Within DD-PBE0, ordered Ba3Mo0.5W0.5O6 (space group R-3) is found to have a theoretical direct band gap of 4.643 eV. C2H2N2S2 (space group Pbca) (at 3 GPa) was studied in HISS (remark: doubtful: the cells may differ in a second way, such as a distortion that only some of them made, so their differences needn't come from the stated change), where its theoretical direct band gap equals 4.136 eV.